Simulation summary

bare InAs(110), reaction Si2Cl6 → SiCl3* + SiCl3* (dissociative adsorption; SiCl3 = trichlorosilyl), 1.57 nm² cell / r2SCAN+rVV10 / interatomic distance of the newly created Si-As bond in the reaction product: 2.31 Å / interatomic distance of the newly created Si-In bond in the reaction product: 2.62 Å